HSE06 gives O vacancy in amorphous InGaZnO4 (mean over sites) (remark: this method missed its lab check; a learned potential made the glass) a vertical transition level (0 → +1) relative to the valence band maximum of 0.92 eV and a vertical trap depth below the conduction band edge for q = 0 → +1 of 1.78 eV.